Calculated properties

When the (010) face of NbVC (P21/m) (4.5 Å thick film) is calculated with GGA-PBEsol, the average nearest-neighbor distance is 2.020 Å, the extent of the slab's atomic coordinates along the surface normal is 2.948 Å and the smallest interatomic separation is 1.994 Å. When the (110) face of chalcopyrite ZnGeP2 (I-42d) (7.8 Å thick film) is calculated with GGA-PBE, the average nearest-neighbor distance is 2.325 Å, the extent of the slab's atomic coordinates along the surface normal is 6.513 Å and the smallest interatomic separation is 2.251 Å.